DFT results

TaVO5 (space group Cc) | r2SCAN+U, an upper bound | stabilisation energy of the polar phase relative to the non-polar reference: 0.0 meV atom⁻¹ | polarization switching barrier: 0.0 meV atom⁻¹
B4 ZnO | r2SCAN, an upper bound | stabilisation energy of the polar phase relative to the non-polar reference: 59.1 meV atom⁻¹ | polarization switching barrier: 59.1 meV atom⁻¹
ZnMnO<sub>2</sub> (space group #31) | r2SCAN, an upper bound | stabilisation energy of the polar phase relative to the non-polar reference: 35.3 meV atom⁻¹ | polarization switching barrier: 36.5 meV atom⁻¹
Cu<sub>3</sub>Mo<sub>2</sub>O<sub>9</sub> (space group #2) | r2SCAN+U, an upper bound | stabilisation energy of the polar phase relative to the non-polar reference: 0.0 meV atom⁻¹ | polarization switching barrier: 0.0 meV atom⁻¹